First-principles data

intermediate of the gas-phase reaction Ru(C2H5)Cp(CO)2 + Si(NH2)(OSiH3)3 → Ru(NHSi(OSiH3)3)Cp(CO)2 + C2H6, singlet, in which the incoming O or N is bound to a CO's carbon; second reactant: a molecular model of an amino group on oxide; surface modeled: silicon oxynitride | ωB97X-D3(BJ) | r(H–C) for the bond made in the reaction: 1.10 Å | Mayer bond order for the hydrogen–carbon bond established in the course of the reaction: 0.95
transition state of the gas-phase protolysis RhCp(CO)2 + CH3SH → Rh(CH3S)(CO)2 + CpH, reaction path with spin multiplicity 1 | ωB97X-D3(BJ) | d(H–C) of the forming bond: 1.34 Å | forming-bond H-C Mayer BO: 0.48
transition state of the gas-phase protolysis Rh(EtCp)(chd) + N2H4 → Rh(NH2NH)(chd) + EtCpH, singlet path; EtCpH: 1-ethylcyclopentadiene, chd: 1,3-cyclohexadiene | ωB97X-D3(BJ) | d(H–C) of the forming bond: 1.21 Å | forming-bond H-C Mayer BO: 0.68